Simulation summary

compound	case	functional	remark	log₁₀ of the second-order rate constant (cm³ molecule⁻¹ s⁻¹) in the infinite-pressure limit at 100 °C	log₁₀ of the second-order rate constant (cm³ molecule⁻¹ s⁻¹) in the infinite-pressure limit at 200 °C	log₁₀ of the second-order rate constant (cm³ molecule⁻¹ s⁻¹) in the infinite-pressure limit at 300 °C	log₁₀ of the second-order rate constant (cm³ molecule⁻¹ s⁻¹) in the infinite-pressure limit at 400 °C
protonolysis reaction Al(CH₃)₃(g) + HCOOH(g) → Al(HCOO)(CH₃)₂(g) + CH₄(g)	-	transition-state theory with Eckart tunneling on PW6B95-D3(BJ)//ωB97X-D3(BJ)	the same calculation in ωB97M-V missed its lab check on rates; in ωB97M-V at 300 °C it's limited by collisions, so only an upper bound; overstated, as the saddle lies below the reactants	-9.4	-9.3	-9.3	-9.6
exchange reaction Si(CH₃)₄(g) + AlH₃(g) → SiH(CH₃)₃(g) + AlH₂(CH₃)(g)	-	transition-state theory with Eckart tunneling on PW6B95-D3(BJ)//ωB97X-D3(BJ)	not checked against measurements	-25.2	-22.7	-21.1	-20.0
protonolysis reaction SiH₂Cl₂(g) + HCl(g) → SiHCl₃(g) + H₂(g)	-	transition-state theory with Eckart tunneling on r²SCAN-D4//ωB97X-D3(BJ)	the same calculation in ωB97M-V missed its lab check on rates	-31.3	-27.4	-24.8	-22.9
gas-phase silylation Cu(hfac)(vtms) + SiH4 → Cu(SiH3)(vtms) + Hhfac	Hhfac: hexafluoroacetylacetone (enol), hfac: hexafluoroacetylacetonate, vtms: vinyltrimethylsilane, SiC5H12	transition-state theory with Eckart tunneling on ωB97M-V//ωB97X-D3(BJ)	not checked against measurements	-32.8	-28.6	-25.8	-23.8
gas-phase Si₂H₆ activation by RhCl(CO)₂ through oxidative addition to yield Rh(SiH₃)₂Cl(CO)₂	-	transition-state theory with Eckart tunneling on PBE0-D3(BJ)//ωB97X-D3(BJ)	the same calculation in ωB97M-V missed its lab check on rates; in ωB97M-V at 300 °C it's limited by collisions, so only an upper bound; overstated, as the saddle lies below the reactants; may be far slower at low pressure	-9.5	-9.4	-9.4	-9.5
gas-phase silylation Ti(N(CH3)2)3Cp + SiH4 → Ti(N(CH3)2)2(SiH3)Cp + HN(CH3)2	-	transition-state theory with Eckart tunneling on PBE0-D3(BJ)//ωB97X-D3(BJ)	not checked against measurements	-29.0	-25.7	-23.5	-22.0
gas-phase reaction Ru(EtCp)2 + SiH(NH2)3 → RuH(EtCp) + Si(NH2)3(cyclo[C(CH2CH3)CHCHCHCH])	second reactant: a molecular model of a hydride on nitride; surface modeled: silicon nitride	transition-state theory with Eckart tunneling on PW6B95-D3(BJ)//ωB97X-D3(BJ)	not checked against measurements; in ωB97M-V at 300 °C it's limited by the products' separation, so only an upper bound; another of the model's groups binds in the highest saddle, which may lie too low	-58.3	-47.5	-40.4	-35.4
exchange reaction Ir(CH₂CHCH₂)(CO)₃(g) + Al(CH₃)₃(g) → Ir(CH₃)(CO)₃(g) + Al(CH₂CHCH₂)(CH₃)₂(g)	-	transition-state theory with Eckart tunneling on r²SCAN-D4//ωB97X-D3(BJ)	not checked against measurements; part of the path wasn't followed, so the barrier may be higher; a lower saddle may exist	-22.4	-21.0	-20.0	-19.3
the gas-phase reaction Hf(CH3O)3Cp + Si(OH)(CH3)(OSiH3)2 → Hf(OSi(CH3)(OSiH3)2)(CH3O)2Cp + CH3OH	second reactant: a molecular model of a silanol beside a methyl; surface modeled: a low-k organosilicate	transition-state theory with Eckart tunneling on r²SCAN-D4//ωB97X-D3(BJ)	not checked against measurements; overstated, as the saddle lies below the reactants	-12.9	-14.1	-14.9	-15.4
exchange reaction BCl₃(g) + AlI₃(g) → BCl₂I(g) + AlClI₂(g)	-	transition-state theory with Eckart tunneling on PBE0-D3(BJ)//ωB97X-D3(BJ)	not checked against measurements; overstated, as the saddle lies below the reactants	-13.5	-13.7	-13.9	-14.0
TiF₃ + CH₃F abstraction channel of the gas-phase TiF₄ + CH₃ reaction	-	transition-state theory with Eckart tunneling on PW6B95-D3(BJ)//ωB97X-D3(BJ)	not checked against measurements	-25.3	-22.5	-20.7	-19.4
the gas-phase insertion SiCl(CH3)3 + SiCl2 → CH3SiCl(CH3)SiCl2CH3	-	transition-state theory with Eckart tunneling on r²SCAN-D4//ωB97X-D3(BJ)	the same calculation in ωB97M-V missed its lab check on rates; may be far slower at low pressure	-27.9	-25.3	-23.6	-22.3
the gas-phase abstraction WOCl4 + H → WOCl3 + HCl	-	transition-state theory with Eckart tunneling on PW6B95-D3(BJ)//ωB97X-D3(BJ)	not checked against measurements; strong spin-orbit coupling is left out	-10.4	-10.3	-10.2	-10.1
gas-phase reaction HfCl4 + Si(NH2)(OSiH3)3 → Hf(NH2)Cl3 + SiCl(OSiH3)3	second reactant: a molecular model of an amino group on oxide; surface modeled: silicon oxynitride	transition-state theory with Eckart tunneling on ωB97M-V//ωB97X-D3(BJ)	not checked against measurements; the pair has a much lower bound form, so the molecule may stay on the site instead; another of the model's groups binds in the highest saddle, which may lie too low; overstated, as the saddle lies below the reactants	-17.9	-17.9	-17.9	-17.8
gas-phase reaction HfCpCl3 + SiH(NH2)3 → HfHCl3 + Si(NH2)3(cyclo[CHCHCHCHCH])	second reactant: a molecular model of a hydride on nitride; surface modeled: silicon nitride	transition-state theory with Eckart tunneling on PBE0-D3(BJ)//ωB97X-D3(BJ)	not checked against measurements; another of the model's groups binds in the highest saddle, which may lie too low	-35.4	-30.5	-28.0	-26.4
gas-phase reaction MoOF4 + Si(NH2)4 → MoO(NHSi(NH2)3)F3 + HF	second reactant: a molecular model of an amino group; surface modeled: silicon nitride	transition-state theory with Eckart tunneling on r²SCAN-D4//ωB97X-D3(BJ)	not checked against measurements; part of the path wasn't followed, so the barrier may be higher	-16.4	-15.9	-15.6	-15.3
the gas-phase reaction Al(CH3CH(CH3)O)(CH3)2 + Si(O)(OSiH3)3 → Al(CH3CH(CH2)O)(CH3)2 + Si(OH)(OSiH3)3	second reactant: a molecular model of a non-bridging oxygen, which is an Si-O radical; surface modeled: silica	transition-state theory with Eckart tunneling on PW6B95-D3(BJ)//ωB97X-D3(BJ)	not checked against measurements; in ωB97M-V at 300 °C it's limited by collisions, so only an upper bound; the pair has a much lower bound form, so the molecule may stay on the site instead; overstated, as the saddle lies below the reactants; the pair may be trapped as a complex	-9.6	-9.5	-9.5	-9.5
exchange reaction TaCl₅(g) + SiH(CH₃)₃(g) → TaHCl₄(g) + SiCl(CH₃)₃(g)	-	transition-state theory with Eckart tunneling on r²SCAN-D4//ωB97X-D3(BJ)	not checked against measurements	-22.3	-20.7	-19.6	-18.9
gas-phase abstraction pathway from GaF₃ + H to GaF₂ + HF	-	transition-state theory with Eckart tunneling on r²SCAN-D4//ωB97X-D3(BJ)	-	-10.7	-10.6	-10.5	-10.4
gas-phase silylation reaction SiH₂Cl₂ + SiHCl₃ → SiHCl₂SiCl₃ + H₂	-	transition-state theory with Eckart tunneling on PBE0-D3(BJ)//ωB97X-D3(BJ)	not checked against measurements	-48.5	-41.3	-36.6	-33.2
the gas-phase addition WOCl4 + SiH2Cl2 → W(SiH2ClO)Cl5	-	transition-state theory with Eckart tunneling on ωB97M-V//ωB97X-D3(BJ)	not checked against measurements; may be far slower at low pressure	-28.7	-25.9	-24.0	-22.6
the gas-phase protolysis Pt(MeCp)(CH3)3 + HI → Pt(MeCp)(CH3)2I + CH4	-	transition-state theory with Eckart tunneling on PW6B95-D3(BJ)//ωB97X-D3(BJ)	the same calculation in ωB97M-V missed its lab check on rates	-25.8	-23.4	-21.8	-20.6
vapor-phase exchange reaction of In(CH₃)₃ with SiH₃N(CH₃)₂ yielding In(N(CH₃)₂)(CH₃)₂ and SiH₃CH₃	-	transition-state theory with Eckart tunneling on PBE0-D3(BJ)//ωB97X-D3(BJ)	not checked against measurements	-25.3	-23.5	-22.2	-21.3
gas-phase abstraction pathway from InCl₃ + H to InCl₂ + HCl	-	transition-state theory with Eckart tunneling on CCSD(T)//ωB97X-D3(BJ)	this method's rates of abstraction were about tenfold off measurements; overstated, as the saddle lies below the reactants; its basis overbinds saddles with such heavy atoms, so the barrier is probably too low	-11.3	-11.1	-10.9	-10.8
gas-phase ligand exchange Ni(CH2CHCH2)Cp + AlH3 → NiH(CH2CHCH2) + AlH2Cp	-	transition-state theory with Eckart tunneling on r²SCAN-D4//ωB97X-D3(BJ)	not checked against measurements; in ωB97M-V at 300 °C it's limited by the products' separation, so only an upper bound; overstated, as the saddle lies below the reactants	-25.3	-21.5	-18.9	-17.1
gas-phase silylation reaction TiF₄ + SiH₂Cl₂ → Ti(SiHCl₂)F₃ + HF	-	transition-state theory with Eckart tunneling on PW6B95-D3(BJ)//ωB97X-D3(BJ)	not checked against measurements	-43.3	-37.0	-32.9	-30.0
gas-phase reaction Hf(N(CH3)2)3Cp + SiH3OH → Hf(N(CH3)2)3(OSiH3) + CpH	second reactant: a molecular model of a lone silanol, in its smallest model; surface modeled: silica	transition-state theory with Eckart tunneling on ωB97M-V//ωB97X-D3(BJ)	not checked against measurements	-22.0	-20.6	-19.7	-19.0
the gas-phase oxidative addition Rh(C2H4)Cp + CH4 → RhH(C2H4)(CH3)Cp	-	transition-state theory with Eckart tunneling on CCSD(T)//ωB97X-D3(BJ)	the same calculation in ωB97M-V missed its lab check on rates; may be far slower at low pressure; its basis overbinds saddles with such heavy atoms, so the barrier is probably too low	-12.1	-12.3	-12.4	-12.4
the gas-phase oxidative addition Ru(CH2CHCHCH2)(CO)2 + Si2H6 → Ru(CH2CHCHCH2)(SiH3)2(CO)2	-	transition-state theory with Eckart tunneling on ωB97M-V//ωB97X-D3(BJ)	this method missed its lab check on rates; overstated, as the saddle lies below the reactants; may be far slower at low pressure	-12.6	-13.2	-13.5	-13.7
insertion reaction SiCl₄ + SiH₂ → SiH₂ClSiCl₃ in the gas phase	-	transition-state theory with Eckart tunneling on PW6B95-D3(BJ)//ωB97X-D3(BJ)	the same calculation in ωB97M-V missed its lab check on rates; overstated, as the saddle lies below the reactants; may be far slower at low pressure	-11.2	-11.6	-11.9	-12.0
exchange reaction MoO₂I₂(g) + SiH₂Cl₂(g) → MoO₂ClI(g) + SiH₂ClI(g)	-	transition-state theory with Eckart tunneling on r²SCAN-D4//ωB97X-D3(BJ)	not checked against measurements	-30.7	-27.4	-25.2	-23.7
gas-phase silylation reaction MoO₂Cl₂ + SiH₂Cl₂ → MoO₂(SiHCl₂)Cl + HCl	-	transition-state theory with Eckart tunneling on ωB97M-V//ωB97X-D3(BJ)	not checked against measurements	-38.6	-33.5	-30.1	-27.8